Computed values

crystal	system	functional	remark	highest harmonic vibrational frequency of H [cm^-1]	net atomic charge of H from Bader analysis [e]
interstitial hydrogen in amorphous indium hafnium oxide (In:Hf = 5:1)	charge state -1, H bonded to two In atoms (1.81 and 1.82 Å), closest O 2.37 Å away from H	r2SCAN	a learned potential made the glass; this method's wavenumbers just missed their lab check	1936	-0.45